We ran r2SCAN+rVV10 on a surface C atom (bonded to 4 Si; 1.5 Å below the surface's top heavy atom; one of 8 alike) of bare 4H-SiC(11-20) and found that its shortest C-Si bond distance is 1.85 Å and its maximum bond distance r_max(C–Si) is 1.93 Å. We ran r2SCAN+rVV10 on a C atom (bonded to 4 Si of the surface) of reacted CF (split into C (on Si) and F (on Si)) on clean Si-Co-Si trilayer-terminated CoSi2(111) (coverage 0.91 per nm²) (remark: other products may be lower) and found that its shortest adsorbate–surface C–Si distance is 1.90 Å, its longest C–Si bond length to the surface is 2.00 Å and its height above the topmost non-hydrogen atom of the adsorbate-free surface is -0.3 Å.